DFT results

Cu (111), bare, reaction [C4H9S]* + Hf(NMe2)4 → NMe2* + [C4H9S]Hf(NMe2)3 (Hf(NMe2)4 = tetrakis(dimethylamido)hafnium) at a full inhibitor layer of butanethiol (bound by BuSH → C4H9S* + ½ H2; 6.1 per nm²), less one molecule per cell,, 1.48 nm² supercell, gas pressure 10 Pa | transition-state theory on r2SCAN+rVV10 (remark: not checked against measurements; a surface atom is drawn up, over an unknown barrier; an inhibitor lifts off the surface, over an unknown barrier; from a constrained structure, not a true saddle; the final products' energy is unknown; with estimated vibrations) | log10 of the site-normalised net rate (s⁻¹) at 150 °C, parallel reactions not considered: -40.4 | log10 of the site-normalised net rate (s⁻¹) at 250 °C, parallel reactions not considered: -33.7 | log10 of the site-normalised net rate (s⁻¹) at 350 °C, parallel reactions not considered: -29.1
C2H3⁻ formation by dissociative electron capture in gaseous SnH3(vinyl) with loss of neutral SnH3 | ωB97M-V//ωB97X-D3(BJ) (remark: not checked against measurements) | thermochemical onset at 0 K: 2.52 eV
Ti(N(CH3)2)2Cl2 adsorbed on Si-terminated C54-TiSi2(111) precovered with 17.6 Si per nm², in-plane cell area 1.36 nm² | r2SCAN+rVV10//rev-vdW-DF2 (remark: the same calculation in rev-vdW-DF2 missed its lab check on clean surfaces; the surface itself rearranges; the layer rearranges into a lower form than its reference; the layer has a lower arrangement that the search missed; the search may have missed a lower arrangement of the layer) | adsorption energy E_ads (negative = bound): -0.82 eV
P42/nmc tetragonal HfO2, Y on 6.25% of cation sites, compensating O vacancies on 1.56% of O sites, εxx = εyy = 0% referred to the polar phase's (001) plane, this phase's own lowest-energy orientation, one SQS realization, Hf30Y2O63 | DFT (LDA) (remark: the same calculation in r2SCAN+rVV10 missed its lab check; the tetragonal cell is distorted, and is tetragonal only on average; linear only in small fields) | ⟨ε^S⟩, static relative permittivity: 32.9 | out-of-plane static dielectric constant (constant strain, c axis in plane): 37.0 | lowest principal clamped static permittivity ε^S: 21.1 | intermediate principal static dielectric constant (strain-clamped): 32.9 | maximum principal static dielectric constant, strain-clamped: 44.7
the aqueous conversion of [SbF3(H2O)2] (roughly square pyramidal, singlet) to [SbF3(H2O)] (seesaw, singlet), balanced by liquid water | PBE0-D3(BJ)/SMD//B3LYP-D4 with no outer waters (remark: not checked against measurements) | standard Gibbs energy change at 25 °C: -6.9 kJ mol⁻¹
CH3CH2I* → C2H5* + I* on Ru(0001) | harmonic transition-state theory on RPBE//rev-vdW-DF2 (remark: further bonds break past the saddle) | log10 of the rate constant of the forward reaction in s⁻¹ at 200 °C: 12.0 | log10 of the rate constant of the forward reaction in s⁻¹ at 300 °C: 12.2 | log10 of the rate constant of the forward reaction in s⁻¹ at 400 °C: 12.4 | log10 of the reverse reaction rate per site in s⁻¹ at unit coverages and 300 °C: 0.9 | log10 of the reactive sticking coefficient at 300 °C: -0.6
wurtzite zinc oxide, manganese replacing zinc (Mn_Zn), charge +1, spin 2, about Cs symmetry, nucleus: Zn with 4 O at 1.96 to 2.02 Å, 3.27 Å from the atom with the most spin, mean of 2 alike | PBEsol on HSE06 geometries (remark: the isotropic part lacks core polarization) | isotropic hyperfine coupling constant of ⁶⁷Zn: 1.96 MHz | ⁶⁷Zn anisotropic hyperfine constant b (A∥ = a + 2b): 0.16 MHz
unsupported 4-cation-layer (010) slab cleaved from ferroelectric o-ZrO2 (Pca21), c as the polar axis, uptake of 2 H2O per surface in a 27 Å² cell | r2SCAN+rVV10 (remark: not checked against measurements; it may have no barrier to the lower form; only metastable) | eff. coordination no., cation layer 1 from the surface, avg. of both faces: 6.7 | eff. coordination no., cation layer 2 from the surface, avg. of both faces: 6.8
monoclinic hafnium oxide, nickel replacing hafnium (Ni_Hf), charge +2, spin 1, about C1 symmetry, nucleus: O with 3 Hf at 2.02 to 2.18 Å, 2.76 Å from the atom with the most spin | DD-PBE0 on HSE06 geometries (remark: a lower, rearranged state exists; the sign means little, as η is near 1) | ¹⁷O quadrupolar coupling constant CQ: 1.28 MHz
isolated system of one neutral helium atom and one neutral barium atom, lowest-lying state found, central collision (b = 0), energy in the centre-of-mass frame | scalar-relativistic LDA (remark: not checked against measurements) | r_min(E = 1000 eV): 0.2948 angstrom | r_min(E = 3000 eV): 0.1713 angstrom
(2×1) Si(100) with one fluorine atom chemisorbed on each atom of the surface dimers, etch step (*Si)2SnF2 + HF(g) → (*Si)SnF3 + *SiH (HF breaking the Sn-Si back bond; once the site has reacted with 1 F2; Sn in place of the reacting Si atom), simulation cell of 1.18 nm² | transition-state theory on RPBE//r2SCAN+rVV10 (remark: r2SCAN+rVV10 missed its lab check on barriers) | log10 reaction rate (s⁻¹ per free site, from gas, 1 Torr, 25 °C): -20.9 | log10 reaction rate (s⁻¹ per free site, from gas, 1 Torr, 250 °C): -10.7 | log10 reaction rate (s⁻¹ per free site, from gas, 1 Torr, 600 °C): -5.1
dissociation of adsorbed CH3CH2CHCH2 into adsorbed CH3CH2CHCH and an adsorbed H atom on Si-terminated PtSi(011) (axes b < a < c) | RPBE//rev-vdW-DF2 (remark: not checked against measurements) | reaction energy with each species adsorbed separately: 0.03 eV